Simulation summary

Crystal & Space group & Theory & Electron effective mass [mₑ] \\
\hline
rubidium sodium hafnium sulfide RbNaHfS3 & C2/c, No. 15 & r2SCAN+rVV10 & 1.40 \\
C13H13ClN4O6 & P-1, No. 2 & r2SCAN+rVV10 & 18.00 \\
Gd6MgSi2S14 & P3 & r2SCAN & 1.60 \\
MnAsO4·H2O & C2/c & r2SCAN+U & 6.20 \\
rubidium beryllium scandium oxide RbBeScO3 & P21/m, No. 11 & r2SCAN & 0.77 \\
lithium gallium bromide LiGaBr3 & P21/m, No. 11 & r2SCAN+rVV10 & 1.50 \\
rubidium palladium hydride RbPdH & Cmcm, No. 63 & r2SCAN & 0.58 \\
nickel aluminum selenide NiAl2Se4 & R-3m, No. 166 & r2SCAN+rVV10 & 2.10 \\
Pr3NbO4Cl6 & P63/m, No. 176 & r2SCAN & 1.60 \\
BiIn2Se4I & Pnma & r2SCAN+rVV10 & 0.47 \\
Na6OTe2 & P-3m1, No. 164 & r2SCAN & 0.25 \\
PbCuScSeS2 & Cmcm, No. 63 & r2SCAN & 0.62 \\